With RPBE//r²SCAN+rVV10, we obtain for NH3 adsorbed on a full inhibitor layer of (dimethylamino)trimethylsilane (bound by SiMe3(NMe2) → SiC5H14N* + ½ H2; 1.9 per nm²) on bare Ru(0001) (1.57 nm² cell) (remark: r2SCAN+rVV10 missed its lab check on layers' densities and losses) a molecular adsorption energy (negative if bound) of 0.06 eV.